{"compound": "Mg2Zn2RuMo5N10", "space_group": "P63/mmc, #194", "method": "r²SCAN", "formation energy [eV per atom]": -0.56}
{"compound": "(BF3)(CF4)2(ClO2F)", "space_group": "P1, #1", "method": "r²SCAN+rVV10", "calculated band gap [eV]": 4.77}
{"compound": "lead sulfide (PbS2)", "space_group": "P2, #3", "method": "optB86b-vdW", "density [g/cm³]": 5.90, "energy above competing phases [meV/atom]": 54}
{"compound": "cesium tantalum iodide (CsTaI6)", "space_group": "C2/c, #15", "system": "(11-1) surface", "method": "r²SCAN+rVV10", "surface energy [J/m²]": 0.16}
{"compound": "YNbO2(SeO3)2", "space_group": "Cmce, #64", "method": "r²SCAN", "formation energy [eV per atom]": -2.14}
{"compound": "Cd2Te3Br4", "space_group": "P-3m1", "method": "r²SCAN+D4", "formation energy [eV per atom]": -0.66}
{"compound": "(111) Sr2GeI2 surface", "space_group": "P21/m, #11", "method": "r²SCAN+rVV10", "surface energy [J/m²]": 0.40}
{"compound": "Sc2BC2", "space_group": "I4/mmm", "system": "(110) surface", "method": "r²SCAN", "work function [eV]": 3.22}
{"compound": "intermetallic Li2Nb5Pd", "space_group": "P4mm, #99", "method": "r²SCAN", "magnetic moment [μB per atom]": 0.00}
{"compound": "lanthanum silver titanium oxide (LaAgTi2O6)", "space_group": "Cmmm, #65", "system": "gap: own, wavelength: 589, thickness: 500", "method": "r²SCAN with independent particles and r²SCANh's gap", "spread of the onset of absorption between polarisations [eV]": 0.44, "absorption coefficient at 589 nm [per μm]": 0.00, "limiting solar efficiency of a film 500 nm thick [%]": 2.4, "electronic permittivity by independent particles": 5.70, "Abbe number": 16.4}
{"compound": "Rb3Sc(BO3)2", "space_group": "Fd-3m", "system": "(100) surface", "method": "r²SCAN", "surface energy [J/m²]": 0.56}
{"compound": "Nb2SiTe4", "space_group": "C2/c", "system": "no spin", "method": "r²SCAN+rVV10", "shear modulus [GPa]": 25.1, "Young's modulus [GPa]": 62.3}